crystal & symmetry & case & theory & mean outward shift of the defect site's first shell of neighbours [Å] & largest shift of a host atom [Å] \\
\hline
AsFrZn & P6$_{3}$/mmc & V$_\text{Zn}^{0}$ center, 24-atom cell & r2SCAN & 0.064 & 0.103 \\
Cd3Zn4S7 & Cm & neutral Cd vacancy (site 1 of 3), 28-atom cell & r2SCAN & -0.146 & 0.198 \\
Al$_{3}$Cu$_{2}$Pt$_{3}$ & P4mm & V$_\text{Cu}^{0}$ center (next to 4 Al and 8 Pt), 32-atom cell & r2SCAN & -0.032 & 0.104 \\
HfFe6Zn6 & C2/m & neutral Zn vacancy (site 3 of 3), 26-atom cell & r2SCAN & -0.018 & 0.084 \\
Ge$_{8}$Si$_{3}$Sn & Cm & Ge$_\text{Si}^{0}$ center (next to 3 Ge and 1 Si), 24-atom cell & r2SCAN & 0.034 & 0.043 \\
Bi$_{2}$F$_{8}$Fe & C2/m & V$_\text{F}^{0}$ center (2-fold site), 33-atom cell & r2SCAN & -0.461 & 0.610 \\
As$_{4}$Te$_{3}$ & C2/m & V$_\text{As}^{0}$ center (site 3 of 4), 42-atom cell & rev-vdW-DF2 & 0.092 & 0.154 \\
HfZn$_{3}$Zr$_{2}$ & P4/mmm & V$_\text{Zr}^{0}$ center, 24-atom cell & r2SCAN & -0.178 & 0.180 \\
Pb$_{3}$SSe$_{2}$ & P$\bar{1}$ & V$_\text{Pb}^{0}$ center (site 1 of 4), 24-atom cell & r2SCAN & 0.124 & 0.212 \\
AlMgPt$_{2}$ & I4/mmm & V$_\text{Pt}^{0}$ center, 32-atom cell & r2SCAN & -0.029 & 0.136 \\
LiLa2AuO2Se2 & P-4m2 & neutral Au vacancy, 32-atom cell & r2SCAN & -0.097 & 0.159 \\
Br$_{4}$I$_{2}$NbRb$_{2}$ & I4/mmm & V$_\text{Rb}^{0}$ center, 36-atom cell & r2SCAN & 0.021 & 0.064 \\
TaW3N4 & Pmm2 & neutral N vacancy (site 3 of 4), 32-atom cell & r2SCAN & -0.017 & 0.039 \\
AgMg$_{4}$Pd$_{2}$Rh & R$\bar{3}$m & V$_\text{Rh}^{0}$ center, 32-atom cell & r2SCAN & -0.006 & 0.046 \\
Cu$_{13}$Pd$_{3}$ & Amm2 & Pd$_\text{Cu}^{0}$ center (site 6 of 7), 32-atom cell & r2SCAN & 0.039 & 0.069 \\
W2SSeTe2 & P3m1 & neutral Se vacancy, 24-atom cell & r2SCAN+rVV10 & -0.109 & 0.132 \\